Simulation summary

Within PBEsol, Mn₅FeGe₂ (manganese iron germanide) (Amm2) (applied [100]–[010] shear of +4.5%) is found to have a near-Fermi-level density of states (DOS, window half-width ≈ 0.2 eV) of 0.843 states/eV per atom, a spin polarisation near the Fermi level of 22.67 %, a maximum spin magnetic moment on a single atom of 1.609 μB, a strain energy per atom of 5.516 meV/atom and a shearing stress (τ) of 3.341 GPa.
Within PBE, TlGaBi₂ intermetallic (P3m1) (fixed InGaBi₂ cell) is found to have a near-Fermi-level density of states (DOS, window half-width ≈ 0.2 eV) of 0.203 states/eV per atom.
Within r2SCAN, YTiSi (yttrium titanium silicide) (P4/nmm) (remark: doubtful: the cells may be in different spin or electronic states, so their differences needn't come from the stated change) is found to have a near-Fermi-level density of states (DOS, window half-width ≈ 0.2 eV) of 0.451 states/eV per atom.
Within PBEsol, LaPd₅ intermetallic (P6/mmm) (remark: doubtful: the average over energy may be far from the value at the Fermi level itself, and can even change the other way) is found to have a near-Fermi-level density of states (DOS, window half-width ≈ 0.2 eV) of 0.805 states/eV per atom.